Simulation summary

Within RPBE on r2SCAN geometries, interstitial Al in Nb2N [P-31m] (remark: not checked against measurements; it pushes an atom of N off its site) is found to have a heat of solution of Al from bulk aluminum of 4.93 eV.
The reaction As-Se + H2O → As-OH + H-Se of one molecule with one As-Se bond in amorphous As2Se3 (at one 2.43 Å bond picked as typical, with the attacked As bonded to 3 Se, and the leaving Se to 2 As at an angle of 98° to the bond) was studied in rev-vdW-DF2 on r2SCAN+rVV10 geometries (remark: barely checked against measurements; a learned potential made the glass; probably about 0.2 eV too low, to judge by coupled cluster on molecules), where its saddle-point energy (isolated molecule + pristine glass taken as zero) equals 1.23 eV and its activation energy relative to the molecule's lowest-energy state next to the bond equals 1.51 eV.
The Ta-N pair (Ta on Cu's site and interstitial N) in Cu [Fm-3m] (108-site supercell, 4.11 Å apart, sharing 1 host neighbour, N beside 6 Cu) was studied in r2SCAN meta-GGA, where its shortest nitrogen-copper distance equals 1.89 angstrom.
Within r2SCAN+rVV10, Ni_4/TiN(111)-Ti (clean surface, Ti-terminated) (lowest form found, unreacted with the surface) (remark: this method missed its lab check; the program warned about an electronic state; the slab's magnetism may be an artefact) is found to have an energy released per atom when isolated adatoms aggregate into the cluster (positive if exothermic) of 0.25 eV and a binding energy of one atom to the rest of the adsorbed cluster, relative to an isolated adatom (positive if bound) of 0.29 eV.
rhombohedral Ni₃Mg₂P [#166] (r2SCAN structure) was studied in LAK + Boltzmann transport with a constant mean free path (remark: the same calculation in r2SCAN missed its lab check; so anisotropic that a polycrystal's value can lie far from the mean), where its 295 K Hall concentration (unsigned, from the mean Hall coefficient) equals 1.74 ×10²² cm⁻³ and its Hall mobility at 295 K normalized to a 1 nm mean free path equals 3.35 cm² V⁻¹ s⁻¹.
Within CCSD(T)//ωB97X-D3(BJ), gaseous LaOCl (name: chlorooxolanthanum) (remark: not checked against measurements) is found to have a vertical ionization potential of 9.31 eV, an IE_ad of 9.15 eV, an EA_vert of 0.99 eV, an adiabatic electron affinity EA_ad of 1.00 eV and a vertical electron detachment energy of the anion of 1.10 eV.
Within rev-vdW-DF2//r2SCAN+rVV10, the reaction SiH2CH3* + H* → SiH2* + CH4(g) (elimination from an adsorbed fragment; the group's CH3 leaves with the other site's H) at the two atoms of one dimer (Si-SiH2CH3 and Si-H) on otherwise H-passivated Si(001)-2×1 surface (2.36 nm² cell) (remark: not checked against measurements) is found to have a reaction energy to the separated products at the best site found of 1.07 eV.
The reaction In (adatom) + Ga (top layer) → In (top layer) + Ga (adatom) (an adatom's exchange into the top layer) on clean (110) face of GaAs (1.35 nm² cell) was studied in r2SCAN+rVV10, where its change in activation barrier due to zero-point energy equals -0.02 eV and its zero-point energy correction to the reaction energy equals 0.00 eV.
Within r2SCAN meta-GGA, interstitial H at the coincidence interface of tetragonal MoSi2(110) with Ti(0001) (one solute atom per 0.71 nm², matched at 4:9 surface cells, rotated by 0.1°, Ti strained by 2.8% and 2.5%) (remark: this method missed its lab check; an idealized interface, with no sites tried inside the Ti; the conductor would break within itself first) is found to have a Rice-Wang strengthening energy per solute atom (positive = strengthening, negative = embrittling), solute remaining on the MoSi₂ surface of 0.41 eV and an areal change in work of separation caused by the solute (negative if embrittling), solute on the MoSi₂ fracture surface of 0.09 J m-2.
the gas-phase reaction RhF6 → RhF5 + F was studied in rev-vdW-DF2//PBE0-D3(BJ) (remark: not checked against measurements), where its heat of reaction, ΔH, at 298 K equals 296.9 kJ mol⁻¹.
Within LAK on r2SCAN geometries, a Ga atom (neighbours O at 1.87, 1.88, 1.89, 1.94 and 2.11 Å; nearest metal Ga at 2.92 Å; 3.05 Å from the defect) at interstitial H (charge 0; as H on metal; nearest metals Ga at 1.7 Å, Ga at 2.7 Å, In at 2.9 Å, Ga at 3.0 Å and Ga at 3.1 Å) in amorphous InGaZnO_x (In/Ga/Zn molar ratio 1/2/1) (remark: a learned potential made the glass; this form is never the stable one in HSE06) is found to have a spin-up minus spin-down s-electron count in the atomic PAW sphere of -0.001 electrons, a p-orbital spin population in the atom's PAW sphere of -0.001 electrons and a d component of the site-projected spin magnetisation (PAW sphere) of 0.000 electrons.
the reaction Al(N(CH3)2)(CH3)* → Al(N(CH3)2)* + CH3* on W(110) was studied in r2SCAN+rVV10//rev-vdW-DF2 (remark: this method puts whole depositions too far uphill), where its reaction energy for separately adsorbed reactants and products equals -0.28 eV.